Computed values

Task: estimate the r²SCAN result for Si0.61K0.28B0.11Ox glass (remark: a learned potential made the glass).
Answer: low-frequency dielectric constant 5.423

Q: What does r2SCAN+rVV10 give for In0.68Ge0.19Zn0.13Ox glass (remark: a learned potential made the glass)?
A: The harmonic phonon specific heat at 500 K is 0.456 J/(g K) and the harmonic phonon specific heat at 600 K is 0.469 J/(g K).